compound & symmetry & system & theory & remark & formation enthalpy [eV] \\
\hline
GeSi$_{5}$ & Imm2 & neutral $\mathrm{V_{Ge}}$, 30-atom supercell, Ge-rich conditions & GGA-PBEsol & - & 3.45 \\
LiPd$_{2}$Sn & Fm$\bar{3}$m & neutral $\mathrm{V_{Pd}}$, relative to the pure elements, supercell of 32 atoms & SCAN & doubtful: it includes the strain energy of another functional's geometry & 0.79 \\
ordered Mg$_{0.5}$Zn$_{0.5}$O & Amm2 & neutral $\mathrm{H_{i}}$, -0.5% biaxial (10$\bar{1}$0) strain, 32-atom supercell, elemental reference states & GGA-PBEsol & - & 1.82 \\
Sc$_{3}$NSe$_{3}$ & P$\bar{6}$2m & neutral $\mathrm{V_{N}}$, relative to the pure elements, supercell of 28 atoms & PBE+D3(BJ) & - & 1.49 \\